Simulation summary

formula, space group, method, remark, E_form [eV/atom]
rhombohedral FeCu₂Al₄, R3̄m, DFT (r2SCAN), -, -0.24
Y2ScN3, Cmc21, hybrid DFT (HSE06), doubtful: it includes the strain energy of another functional's geometry, -1.79